Compound; Symmetry; System; Functional; Density of states within about 0.4 eV of the Fermi level [states/eV per atom]
Ti3MoRh2; P-3m1; Ag substituting for Rh (next to 8 Ti), 1 in 12; r2SCAN+SOC; 0.549